Calculated properties

## α-cristobalite SiO2(101) with 4.9 single silanols per nm², band of the antisymmetric C-H stretch of CH2 bonded to two C (one mode per cell) at the reacting site before the step O-Ru(EtCp)* + N2H4 → O-Ru(NHNH2)* + EtCpH (earlier: Ru(EtCp)(dmpd) binds at O-H and loses dmpd as Hdmpd; dmpd = 2,4-dimethylpentadienyl), 1.6 nm² cell
rev-vdW-DF2 results
remark: not checked against measurements
IR intensity per cell with the field normal to the surface: 3.5 km/mol

## a-In-Zn-O (cation ratio In:Zn = 1:2), O atom (bonded to 2 In and 2 Zn; to 2 In and 1 Zn without the defect; 3.24 Å from the defect) at interstitial H (charge -1; as a hydroxyl; nearest metals Zn at 2.5 Å, Zn at 2.7 Å, In at 2.8 Å, Zn at 2.8 Å and In at 3.1 Å)
r2SCAN results
remark: such values missed their lab check; a learned potential made the glass; it may ionize in a larger cell; metals trap two of the electrons, and in HSE06 such forms are almost never as stable as charge +1; includes a lasting rearrangement of the glass
¹⁷O QCC (C_Q): -2.63 MHz
EFG asymmetry parameter η: 0.78

## zinc-blende GaP (space group F-43m), Sb on Ga's site, charge 0, atom: Ga with 4 P at 2.36 to 2.39 Å, 4.1 Å from the defect
r2SCAN ΔSCF results
remark: such values missed their lab check, which had only other elements; one k-point can split like atoms by about 0.3 eV
change in gallium 2p binding energy from its perfect-crystal value: 0.12 eV
initial-state Ga 2p binding-energy shift with respect to the pristine crystal: 0.12 eV
core-hole screening component of the gallium 2p XPS chemical shift vs. the defect-free crystal: 0.00 eV

## bixbyite O3Y2, calcium interstitial (Ca_i), in the lowest form on its migration path
PBEsol results
remark: not checked against measurements
lowest eigenvalue of the elastic dipole tensor in charge state +2, with the Fermi level at the VBM (positive for lattice expansion): 9.0 eV
middle of the three eigenvalues of the elastic dipole P, charge state q = +2, Fermi level pinned at the VBM, P > 0 for expansion: 9.0 eV
largest principal value of the elastic dipole tensor in charge state +2 with the Fermi level at the VBM (positive for lattice expansion): 11.1 eV

## HfO4Si (space group I41/amd), yttrium-titanium pair (Y_Hf–Ti_Hf), charge -1, atom: Y with 8 O at 2.22 to 2.41 Å, part of the defect
r2SCAN ΔSCF results
remark: such values missed their lab check, which had only other elements
ΔEB(Y 3d) relative to Y_Hf (q = -1): 0.04 eV
Y 3d initial-state CLS vs. Y_Hf (q = -1): 0.07 eV
core-hole screening contribution to the Y 3d binding-energy shift with respect to substitutional Y_Hf with charge -1: -0.03 eV

## RuCp2 adsorbed on Al-terminated RuAl(100) precovered with 2.5 (Cp) per nm², 1.61 nm² cell
rev-vdW-DF2 results
sum of net atomic Bader charges over the adsorbate: -0.02 e
change in surface work function after adsorption: -0.25 eV
harmonic ν_max of the adsorbate: 3153 cm⁻¹

## amorphous InGaZnO4 of low density (5.24 g/cm³), hydroxyl's O at interstitial H (charge +1)
r2SCAN with half a core hole results
remark: such values missed their lab check; a learned potential made the glass; some sites aren't minima in HSE06; some sites include a lasting rearrangement of the glass
shift of the O K-edge absorption centroid relative to the same atom without the defect, mean over the 3 sites bonded to 3 Zn: 1.55 eV

## CH3N(CH)CHC(CH2)O adsorbed on Ni/Si-terminated NiSi(010) (axes b < a < c)
rev-vdW-DF2 results
sum of net atomic Bader charges over the adsorbate: -1.66 e
adsorption-induced work function change at a coverage of one adsorbate per 1.16 nm²: -1.38 eV
harmonic ν_max of the adsorbate: 3060 cm⁻¹